## HfGe (space group Pnma, no. 62), dilute limit of Ag doping
r2SCAN results
solution energy of Ag: 1.32 eV
dissolution energy of silver at saturation: 1.32 eV
Ag-induced volume change per dopant atom: 4.8 Å3
binding energy Eb of the Ag–vacancy pair: 0.17 eV